Mg3SSe2 (space group No. 71) (-1% biaxial strain parallel to (001)) was studied in DFT-r2SCAN, where its energy relative to the unstrained cell equals 1.996 meV/atom and its mean in-plane stress, positive in tension equals -1.622 GPa.

Within DFT-r2SCAN, ScGaN2 (space group No. 166) (under 2.5 GPa) is found to have a change in volume of -1.097 %.

Mg5Cu3 (space group No. 65) was studied in HISS, where its volume equals 17.3 Å³/atom.

Within DFT-HSE06, Cu3Rh (space group Immm) is found to have a computed band gap of 0.00 eV.

Within DFT-HSE06, CsCu3S2 (space group No. 12) (in the TlCu3S2 lattice) (remark: without LO-TO splitting) is found to have a highest zone-center phonon of 326 cm-1.

Cs2KIrH6 (space group No. 225) was studied in MACE-MPA-0 (machine-learned potential), where its volume equals 17.4 Å³/atom.

AgGaTe2 (space group I-42d) (+1.2% shear strain between [100] and [001]) was studied in DD-RSH-CAM, where its computed smallest direct gap equals 1.347 eV. Measurements on unstrained AgGaTe2 (chalcopyrite, I-42d) find a band gap of 1.32 eV (direct).

Within DFT-PBEsol, Hf2VMo2 (space group No. 166) is found to have a lowest optical phonon at the zone centre (negative if imaginary) of 123.2 cm⁻¹.

Within DFT-r2SCAN, NbVW (space group No. 74) is found to have a volume of 16.2 Å³/atom.

Within DFT (LDA), Ag2PbSe2Te (space group No. 36) is found to have a computed band gap of 0.00 eV.

Within DFT-r2SCAN, Cs3RbPd2H8 (space group No. 81) is found to have an electron effective mass of 1.10 m_e.

LiAlSnPbO6 (space group No. 146) was studied in AM05, where its electron effective mass equals 0.30 m_e.

Within DFT-HSE06, Ga3Al4Sb7 (space group No. 160) is found to have a computed band gap of 1.16 eV.

Within rVV10, Nb3Te2 (space group No. 139) (-1% biaxial strain parallel to (001)) is found to have a volume of 23.1 Å³/atom.

AgCuAu2 (space group No. 25) was studied in DFT-PBEsol, where its bulk modulus equals 156 GPa.

Within mBEEF, BaSe2S (space group P-421m) (-3% uniaxial strain along [100]) is found to have a volume of 29.4 Å³/atom.

Ba3CuAg2O6 (space group No. 12) was studied in PBEsol+DMFT, where its largest lasting moment of a d shell in the paramagnet equals 0.013 μB, its largest instantaneous moment of a d shell equals 0.423 μB and its mass enhancement of the quasiparticles equals 1.002.

Within DFT (LDA), InAl2NP2 (space group No. 119) (remark: doubtful: it includes the strain energy of another functional's geometry) is found to have a formation energy of -0.55 eV/atom.

Within DFT-r2SCAN, Mg6CdO7 (space group No. 71) is found to have a formation energy of -2.73 eV/atom.

GeSiS2Se2 (space group No. 5) was studied in DFT-PBEsol, where its electron effective mass equals 0.59 m_e.

PtPdTe4 (space group No. 164) was studied in DFT-PBEsol, where its shear modulus (Hill average) equals 33.39 GPa, its Young's modulus (Hill average) equals 85.78 GPa, its elastic constant C11 equals 141.6 GPa, its elastic constant C12 equals 51.73 GPa, its elastic constant C13 equals 43.15 GPa and its elastic constant C33 equals 73.27 GPa.

Ta2Mo3Ni (space group No. 166) was studied in PET-OMat-S (machine-learned potential), where its shear modulus (Hill average) equals 65.88 GPa, its Young's modulus (Hill average) equals 179.2 GPa, its elastic constant C11 equals 306.5 GPa, its elastic constant C12 equals 192.1 GPa, its elastic constant C13 equals 147.0 GPa and its elastic constant C33 equals 340.2 GPa.

Within PET-OMat-S (machine-learned potential), MoHgInF6 (space group No. 149) (in the MoZnInF6 lattice) is found to have a lowest optical phonon at the zone centre (negative if imaginary) of -25.64 cm⁻¹.

Mg2ScZn (space group F-43m) was studied in DFT (LDA), where its volume equals 18.3 Å³/atom.